| formula | symmetry | case | method | remark | result |
|---|---|---|---|---|---|
| Ti2Co3Ni2Al3 intermetallic | P4mm | external pressure of 6 GPa | DFT-r2SCAN | doubtful: the cells may be in different spin or electronic states, so their differences needn't come from the stated change | density of states within about 0.2 eV of the Fermi energy 0.601 states/eV per atom; electron spin polarization in an energy window around EF 10.92 %; maximum local spin moment 1.140 μ_B |
| Sc6In2CN | P4/mmm | +1.5% shear strain between [110] and [001] | optPBE-vdW | - | density of states within about 0.2 eV of the Fermi energy 0.395 states/eV per atom |
| YPd5Ge2 | Immm | - | vdW-DF3-opt2 | - | density of states within about 0.2 eV of the Fermi energy 0.425 states/eV per atom |
| 1T-palladium ditelluride | - | - | GW (G₀W₀@PBE) | - | density of states within about 0.2 eV of the Fermi energy 0.432 states/eV per atom; avg. Fermi velocity vF 5.738 10⁵ m/s |
| P2O2Se | I4/mmm | - | vdW-DF-cx | - | density of states within about 0.2 eV of the Fermi energy 0.143 states/eV per atom |
| tantalum tungsten nitride TaWN2 | P-6m2 | - | DFT-r2SCAN | - | density of states within about 0.2 eV of the Fermi energy 0.417 states/eV per atom; avg. Fermi velocity vF 5.414 10⁵ m/s |
| FeIr3Ni2 | Cmmm | - | DFT (LDA) | - | density of states within about 0.2 eV of the Fermi energy 1.218 states/eV per atom; electron spin polarization in an energy window around EF 0.84 %; maximum local spin moment 2.312 μ_B |
| CrSO6 | P4/mmm | - | LAK | - | density of states within about 0.2 eV of the Fermi energy 0.294 states/eV per atom; electron spin polarization in an energy window around EF 1.48 %; maximum local spin moment 1.564 μ_B |
| Ga3As2Se | P-3m1 | - | DFT (LDA) | - | density of states within about 0.2 eV of the Fermi energy 0.388 states/eV per atom |
| SrSc2FeO6 | R-3 | - | DFT-r2SCAN | doubtful | density of states within about 0.2 eV of the Fermi energy 0.511 states/eV per atom; electron spin polarization in an energy window around EF 100 % |
| CeIrGa3 intermetallic | I4mm | - | DFT-PBEsol | - | density of states within about 0.2 eV of the Fermi energy 1.072 states/eV per atom |
| MnP-type molybdenum monoarsenide | Pnma | under biaxial strain of +2% in the (001) plane | r²SCAN+SOC | - | density of states within about 0.2 eV of the Fermi energy 0.562 states/eV per atom |
| BaCuSO | Pmmm | +0.75% uniaxial strain along [001] | HSE03+SOC | - | density of states within about 0.2 eV of the Fermi energy 0.255 states/eV per atom; avg. Fermi velocity vF 6.039 10⁵ m/s; E(ε) − E(0) 0.148 meV/atom; σ (uniaxial, tension positive) 0.348 GPa |
| lutetium molybdenum carbide Lu2Mo2C3 | C2/m | - | MGGAC | - | density of states within about 0.2 eV of the Fermi energy 0.299 states/eV per atom |
| Ti4AlCN2 | P-6m2 | - | SCAN | - | density of states within about 0.2 eV of the Fermi energy 0.399 states/eV per atom |
| HfTa7 intermetallic | P4/mmm | - | DFT-r2SCAN | - | density of states within about 0.2 eV of the Fermi energy 1.364 states/eV per atom |
| ordered CdS0.25Se0.25Te0.5 | C2/m | - | vdW-DF2 | - | density of states within about 0.2 eV of the Fermi energy 0.357 states/eV per atom |
| VFeCoPd intermetallic | Pmmm | - | PBEsol+SOC | doubtful | density of states within about 0.2 eV of the Fermi energy 0.514 states/eV per atom; maximum local spin moment 2.123 μ_B; maximum on-site orbital magnetic moment (absolute value) 0.044 μ_B |
| Ta3NbW2Pt2 | Pmm2 | - | HSE12s | - | density of states within about 0.2 eV of the Fermi energy 0.545 states/eV per atom |
| molybdenum diarsenide (MoAs2) | Cmc2_1 | external pressure of 12 GPa | SCAN | - | density of states within about 0.2 eV of the Fermi energy 0.146 states/eV per atom |
| Mg3VNi4 intermetallic | R-3m | -2.4% strain along [11-20], no Poisson relaxation | DFT-r2SCAN | - | density of states within about 0.2 eV of the Fermi energy 0.742 states/eV per atom; E(ε) − E(0) 5.265 meV/atom; σ (uniaxial, tension positive) -5.400 GPa |
| LaMo2Si2C | P4/mmm | - | r²SCAN+rVV10 | - | density of states within about 0.2 eV of the Fermi energy 0.446 states/eV per atom |
| tungsten silicide WSi | P2_13 | - | rMGGAC | - | density of states within about 0.2 eV of the Fermi energy 0.529 states/eV per atom |
| ordered Sn0.3Ge0.7 | I-4m2 | - | r²SCAN+rVV10 | - | density of states within about 0.2 eV of the Fermi energy 0.065 states/eV per atom |